| formula | symmetry | case | theory | theoretical band gap [eV] | observed |
|---|---|---|---|---|---|
| ordered Si0.5Ge0.5 | #187 | +3.6% [0001]/[11-20] shear strain | hybrid DFT (HSE06) | 0.84 | Si0.5Ge0.5 (alloy, amorphous): optical gap = 1.45 eV (film, hydrogenated a-Si,Ge:H, about 50 at.% Ge, glow discharge, Tauc plot) |
| AgScTe2 | #160 | - | hybrid DFT (HSE06) | 0.89 | - |
| ordered K0.5Na0.5BaBr3 | #146 | +1.5% (0001) biaxial strain, out-of-plane dimension fixed | DFT (r2SCAN) | 5.09 | - |
| HfSnSi2O8 | #65 | fixed SnGeSi2O8 cell | TASK | 5.28 | - |